formula; symmetry; case; functional; volume per atom [Å3/atom]
InAgS; Pmmm; at 15 GPa; PBE+D4; 19.9